Calculated properties

Formula	Case	Theory	Remark	Mean bond distance of the stretching bonds [Å]
amorphous SiO2 with a surface OH density of 4.1 nm⁻²	band of the O-H stretch of hydrogen-bonded OH bonded to Si (one mode per cell) at the reacting site before the step O-H* + O-MoCl4* → (O)2MoCl3* + HCl (earlier: MoCl5 binds at O-H and loses Cl as HCl), A_cell = 1.5 nm²	GGA-PBEsol	one small patch, and a learned potential made the glass	0.982
clean Si(111)-2×2 with adatoms	band of the Si-H stretch of SiH bonded to four Si (one mode per cell) at the reacting site after the step SnH4(g) → SnH3* + H* (at an adatom and the nearest rest atom (bare Si and bare Si)), A_cell = 1.5 nm²	rev-vdW-DF2	the product may have lower forms	1.511